Calculated properties

diamond cubic Si (Fd-3m), interstitial H, charge -1, no free-carrier scattering, 1e20 defects/cm³ by HSE06 (partly with r²SCAN force constants) + T-matrix and Boltzmann transport (remark: the same calculation in r2SCAN missed its lab check on dopants that give free carriers; from a small supercell, whose images affect the defect strongly) -> average phonon-defect scattering rate at 1 THz due to force-constant changes only 0.018 ns⁻¹, average phonon-defect scattering rate at 1.5 THz due to force-constant changes only 0.10 ns⁻¹, average phonon-defect scattering rate at 2 THz due to force-constant changes only 0.38 ns⁻¹, average phonon-defect scattering rate at 3 THz due to force-constant changes only 17 ns⁻¹, average phonon-defect scattering rate at 4 THz due to force-constant changes only 84 ns⁻¹, average phonon-defect scattering rate at 6 THz due to force-constant changes only 48 ns⁻¹
a-SiO<sub>2</sub> slab with 4.1 surface OH per nm², tetrakis(tert-butoxo)hafnium adsorbed on a full inhibitor layer of bis(dimethylamino)dimethylsilane (bound by SiMe2(NMe2)2 + H* → SiC4H12N* + C2H7N; 2.1 per nm²), 1.45 nm² surface unit cell by r²SCAN+rVV10 (remark: not checked against measurements; crowded by its periodic images; one patch of a glass that a learned potential made; the slab has a lower form) -> molecular adsorption energy (negative if bound) -0.95 eV
gas-phase ligand exchange Rh(Me-amd)(CO)2 + BH3 → RhH(CO)2 + BH2N(C(CH3)(NCH3))(CH3), Me-amd: N,N'-dimethylacetamidinate by r²SCAN-D4//ωB97X-D3(BJ) (remark: not checked against measurements) -> enthalpy change from reactants to products at 298 K -1.5 kJ/mol
gaseous RuHCl2 by ωB97M-V//PBE0-D3(BJ) -> E<sub>BS</sub>(M<sub>S</sub> = 1/2) − E(S = 3/2) 57.8 kJ/mol
a-HfO<sub>2</sub>-coated MoS<sub>2</sub> monolayer, Hf atom (bonded to 6 O at 1.98 to 2.28 Å; 2.7 Å from the defect's centre; 2.3 Å into the amorphous HfO2 from the interface) at interstitial H (charge +1; 0.2 Å into the amorphous HfO2 from the interface) in a stack by HSE06 on HSE06+D3(BJ) geometries (remark: one small model of the interface) -> hafnium partial atomic charge (IAO scheme, ground state) 1.59 e
adsorbate-free Mo (110) facet, C atom (bonded to 2 H and 2 C; C-C 1.52 Å) of intact adsorbed BuNH2, surface concentration Γ = 0.89 nm⁻² by r²SCAN on r²SCAN+rVV10 geometries -> Bader atomic charge q(C) in the electronic ground state 0.06 e
bare TiN(100) slab, MoO2Cl2 adsorbed on a full inhibitor layer of aniline (bound by aniline → C6H6N* + ½ H2; 4.5 per nm²), less one molecule per cell,, supercell area 1.78 nm², p<sub>gas</sub> = 10 Pa by transition-state theory on rev-vdW-DF2//r²SCAN+rVV10 (remark: not checked against measurements; with estimated vibrations) -> base-10 logarithm of the equilibrium fractional coverage of the intact adsorbate at 400 °C, without reactions 0.0
ZrCuSiAs (P4/nmm, tetragonal), r2SCAN lattice parameters and atomic positions by r²SCAN + Boltzmann transport with a constant mean free path (remark: not checked against measurements) -> three-axis average of the transverse orbital MR at a field-mean free path product of 100 T nm 2.4 %, three-axis average of the transverse orbital MR at a field-mean free path product of 1000 T nm 97 %, longitudinal orbital magnetoresistance Δρ/ρ at Bℓ = 100 T nm, averaged over three axes 1.4 %, longitudinal orbital magnetoresistance Δρ/ρ at Bℓ = 1000 T nm, averaged over three axes 46 %
elementary step cyclo[CH(SiH<sub>3</sub>)CHCHCHCH]_ads → cyclo[CH(SiH<sub>2</sub>)CHCHCHCH]_ads + H_ads at the Si-terminated NiSi<sub>2</sub>(111) surface by rev-vdW-DF2 (remark: not checked against measurements) -> reaction energy for separately adsorbed reactants and products -0.48 eV
aqueous cleavage of the Si-Ge bond of Si(OSiH3)(GeH3)2-GeH3 (a cluster model of SiGe under its native oxide) by water, in pure water, 3 extra waters treated explicitly, associative pathway other than the most favorable one found by LC-ωPBE-D3(BJ)/SMD//B3LYP-D4 (remark: this method missed its lab check; ωB97M-V's barriers for Ge and SiGe are far above those from measured etch rates) -> activation free energy at 25 °C (largest rise from the reactants or any earlier minimum) 106.1 kJ/mol
amorphous-phase InGaZnO<sub>4</sub>, O atom (bonded to 3 Ga; to 1 In and 2 Ga without the defect; 3.70 Å from the defect) at an O vacancy holding one H (charge -1; as H on metal; the missing O was bonded to 3 In and 1 Ga; nearest metals Ga at 1.5 Å, Zn at 1.9 Å, Ga at 2.2 Å, Zn at 3.2 Å and Ga at 3.3 Å) by HSE06 on r²SCAN geometries (remark: such values missed their lab check; a learned potential made the glass; metals trap two of the electrons, and in HSE06 such forms are almost never as stable as charge +1) -> ¹⁷O quadrupole coupling C_Q (eQV_zz/h) 4.65 MHz
Ge<sub>4</sub>Se<sub>3</sub>S (P-1, triclinic), fluorine substituting for selenium, ordered alloy, 2i site 3-fold coordinated by Ge, average bond length 2.57 Å, elemental reservoirs by HSE06 (remark: not checked against measurements) -> formation energy (E<sub>F</sub> = E<sub>g</sub>/2) -1.52 eV, lowest-formation-energy charge state at midgap 1 e, defect formation energy at the valence band maximum (q = +1) -2.26 eV, defect formation energy at the valence band maximum (q = -1) -0.36 eV
the gas-phase reaction Al(CH3CH(CH2)CH3)I2 → AlHI2 + CH3C(CH2)CH3 by PBE0-D3(BJ) -> imaginary frequency of the transition state (magnitude) 647 1/cm, d(C–H) at the transition state for the bond being cleaved 1.741 angstrom, d(Al–C) at the transition state for the bond being cleaved 2.05 angstrom, TS Al···H distance (bond formation) 1.649 angstrom
gas-phase dissociation IrCp(CO)2 → IrCp(CO) + CO by ωB97M-V//ωB97X-D3(BJ) (remark: not checked against measurements; a ground state's spin is unsure) -> 0 K bond dissociation energy 2.82 eV
a free-standing (010) film of 6 cation layers cut from monoclinic (P21/c) Hf0.5Zr0.5O2, Hf and Zr in alternate planes, at +1.5% biaxial strain, bare by HSE06 on r²SCAN+rVV10 geometries (remark: not checked against measurements; the k-mesh can miss a band edge) -> VBM depth below the mean vacuum level of the two faces 8.86 eV, electron affinity E<sub>vac</sub> − E<sub>C</sub> (avg. of both sides) 3.71 eV, computed E<sub>gap</sub> (counting any surface states) 5.15 eV
Ru(0001) (clean surface), ordered monolayer of the thiol C6H6S (R-SH → RS* + ½ H2, R = phenyl) by r²SCAN+rVV10 on rev-vdW-DF2 geometries (remark: this kind of calculation missed its lab check) -> optimal packing density among 3.17, 3.97 and 4.54 (lowest energy per molecule) 3.17 molecules/nm²
gas-phase dissociative electron attachment e⁻ + tBuSH → CH3C(CH2)(CH3)SH⁻ (as loosely held pieces) + H, parent molecule: tert-butanethiol by ωB97M-V//ωB97X-D3(BJ) (remark: not checked against measurements) -> 0 K thermochemical threshold energy 2.00 eV
the gas-phase dissociative ionization e⁻ + SeHPh → SePh⁺ + H + 2 e⁻ by CCSD(T)//ωB97X-D3(BJ) (remark: not checked against measurements) -> 0 K thermochemical threshold energy 11.38 eV
[Ni(NCS)(H<sub>2</sub>O)<sub>5</sub>]⁺(aq), octahedral, triplet, ligand bound by 1 N; ligand, in any protonation state: thiocyanate by B3LYP-D4/C-PCM with no outer waters -> oxygen–hydrogen bond length for the most positive hydrogen 0.971 angstrom, zero-point energy 349.6 kJ/mol, co-ordination number of the nickel centre 6
wurtzite AlN containing 33.3 at.% indium relative to total cations, (0001)-oriented film at +2% biaxial strain, single Al<sub>32</sub>In<sub>16</sub>N<sub>48</sub> special quasirandom structure by r²SCAN+rVV10 (remark: not checked against measurements) -> ε<sub>⊥</sub>(0) relative to c at fixed strain 9.55, static k value along c at fixed strain 10.92
Hf(OMe)4 adsorbed on hydroxylated monoclinic HfO2(-111), with 2.3 terminal OH and 2.3 bridging OH per nm², molecular adsorption, coverage 0.76 nm⁻² by HSE06-D3//r²SCAN+rVV10 (remark: not checked against measurements; counts from the monomer, though the vapour can be largely dimers; a bond of the surface opens) -> adsorption energy, negative when adsorption is favourable -4.24 eV
hexagonal niobium diboride, r2SCAN lattice parameters and atomic positions by r²SCAN -> ρ₀λ product along a (constant mean free path approximation) 6.10 ×10⁻¹⁶ Ω m², resistivity–mean free path product for transport along c, constant-λ approximation 5.87 ×10⁻¹⁶ Ω m², ρ<sub>0λ</sub> from the directionally averaged conductivity in the constant-mean-free-path approximation 6.03 ×10⁻¹⁶ Ω m²
pair of neutral O and Co atoms in vacuum, lowest state identified, spin-unrestricted SCF by scalar-relativistic r²SCAN -> number of spin-up minus spin-down electrons with the atoms 0.9 Å apart 3, number of spin-up minus spin-down electrons with the atoms 1 Å apart 3, number of spin-up minus spin-down electrons with the atoms 1.1 Å apart 3, number of spin-up minus spin-down electrons with the atoms 1.2 Å apart 3, number of spin-up minus spin-down electrons with the atoms 1.3 Å apart 3, number of spin-up minus spin-down electrons with the atoms 1.4 Å apart 3
amorphous InGaZnO_x (In/Ga/Zn molar ratio 10/1/1), In atom (bonded to 6 O; 2.85 Å from the defect) at interstitial H (charge -1; as H on metal; nearest metals In at 1.8 Å, In at 2.1 Å, In at 2.8 Å, In at 2.8 Å and In at 2.8 Å) by LAK on r²SCAN geometries (remark: such values missed their lab check, which had only other elements; a learned potential made the glass; usually not the lowest form at this charge) -> indium-115 quadrupolar coupling C_Q -172 MHz